Calculated properties

Crystal	Symmetry	System	Functional	Remark	Result
ordered Hf0.5Zr0.5O2	Pc, no. 7	N_O–Ga_Hf pair, ferroelectric orthorhombic phase with alternating (001) planes of Hf and Zr, q = -2, at the O site neighboring 2 Hf at 2.12–2.24 Å and 2 Zr at 2.15–2.26 Å	r2SCAN	such values missed their lab check, which had only other elements	initial-state Zr 3d core-level binding energy shift relative to the pristine crystal for an atom 2.6 Å from the defect center -0.68 eV; initial-state Zr 3d core-level binding energy shift relative to the pristine crystal for an atom 2.8 Å from the defect center -0.51 eV; initial-state Zr 3d core-level binding energy shift relative to the pristine crystal for an atom 3.8 Å from the defect center -0.45 eV; initial-state Zr 3d core-level binding energy shift relative to the pristine crystal for an atom 4.0 Å from the defect center -0.43 eV
monoclinic ZrO2	P21/c	Mg on Zr's site, charge -2	r2SCAN	such values missed their lab check, which had only other elements	initial-state Zr 3d core-level binding energy shift relative to the pristine crystal for an atom 3.8 Å from the defect center -0.52 eV